Computed values

We ran PBE0-D3(BJ)//ωB97X-D3(BJ) on the gas-phase ion-pair formation e⁻ + TiF2(NMe2)2 → TiF2(NMe2)⁺ + NMe2⁻ + e⁻ (remark: not checked against measurements) and found that its thermochemical threshold energy at 0 K is 10.13 eV.
We ran rev-vdW-DF2//r2SCAN+rVV10 on the etch step *Sr + *OH + HF(g) → *Sr-F + H2O(g) (HF turning OH into H2O, with its F going to Sr; once the site has reacted with 1 HF) on adsorbate-free, SrO-terminated (001) slab of tetragonal SrTiO₃ (A = 1.21 nm² per surface cell) (remark: not checked against measurements) and found that its adsorption energy before reaction (negative if bound) is -1.12 eV, its reaction energy (from the separated reactants to the separated products) is -0.42 eV, its reaction energy (from the separated reactants to the adsorbed products, before desorption) is -1.35 eV and its desorption energy of the gaseous product is 0.94 eV.